DFT results

formula, case, functional, remark, result
O at a subsurface interstitial site of Al-terminated NiAl(100), "O: 1.5 at./nm², strongest-binding site ≤ 2.15 Å deep", RPBE on rescaled rev-vdW-DF2 geometries, the same calculation in rev-vdW-DF2 missed its lab check on pure metals; the clean slab may be magnetic, "absorption energy (O referenced to gas-phase H2O − H2, negative = exothermic) 1.24 eV"
B at a subsurface interstitial site of the Si-terminated hexagonal-phase MoSi2(10-11) surface, "B: 1.4 at./nm², strongest-binding site ≤ 2.15 Å deep", r²SCAN+rVV10 on rescaled rev-vdW-DF2 geometries, the same calculation in rev-vdW-DF2 missed its lab check on pure metals, reaction energy ΔE for BH3(g) → absorbed B + 3/2 H2(g) (ΔE < 0 exothermic) -0.44 eV; energy with respect to surface-adsorbed B 0.48 eV
interstitial F in the subsurface of Al-terminated θ-CuAl2(001), "F: 1.4 at./nm², strongest-binding site ≤ 2.15 Å deep", RPBE on rescaled rev-vdW-DF2 geometries, the same calculation in rev-vdW-DF2 missed its lab check on pure metals, F absorption energy relative to gas-phase HF − ½ H2 (negative = exothermic) 0.17 eV
interstitial boron just below the rhodium (100) surface, "B coverage of 1.7 atoms/nm², most favorable site 2.15 to 4.3 Å beneath the surface", BEEF-vdW on rescaled rev-vdW-DF2 geometries, the same calculation in rev-vdW-DF2 missed its lab check on pure metals, reaction energy ΔE for BH3(g) → absorbed B + 3/2 H2(g) (ΔE < 0 exothermic) -1.17 eV; energy with respect to surface-adsorbed B 0.87 eV
interstitial oxygen just below the iridium (100) surface, "O: 1.7 at./nm², strongest-binding site ≤ 2.15 Å deep", BEEF-vdW on rescaled rev-vdW-DF2 geometries, "the same calculation in rev-vdW-DF2 missed its lab check on pure metals; the real surface reconstructs, unlike this one", "absorption energy (O referenced to gas-phase H2O − H2, negative = exothermic) 3.74 eV; energy with respect to surface-adsorbed O 3.20 eV"
interstitial sulfur just below the tantalum (110) surface, "S coverage of 1.6 atoms/nm², most favorable site 2.15 to 4.3 Å beneath the surface", rev-vdW-DF2, this method missed its lab check on pure metals, "absorption energy (S referenced to gas-phase H2S − H2, negative = exothermic) -0.07 eV; energy with respect to surface-adsorbed S 3.39 eV"
Al-terminated γ-TiAl(110) with subsurface interstitial Si, "indices of the four-atom cell, 1.5 Si atoms/nm², most stable site 2.15 to 5 Å deep", BEEF-vdW on rescaled rev-vdW-DF2 geometries, "the same calculation in rev-vdW-DF2 missed its lab check on pure metals; a whole plane shifted sideways, so it may depend on the slab's size; metastable, as a structure with a displaced host atom lies over 1 eV lower", "absorption energy (Si taken from solid Si, negative if exothermic) 2.95 eV"
atomic boron occupying a subsurface interstice of silicon/titanium-terminated TiSi(210), "axes b < c < a, 1.0 B atoms/nm², most stable site up to 2.15 Å deep", r²SCAN+rVV10 on rescaled rev-vdW-DF2 geometries, "the same calculation in rev-vdW-DF2 missed its lab check on pure metals; run without spin, though it may be magnetic; a host atom moved far off its site", reaction energy ΔE for BH3(g) → absorbed B + 3/2 H2(g) (ΔE < 0 exothermic) -0.99 eV; energy with respect to surface-adsorbed B -1.60 eV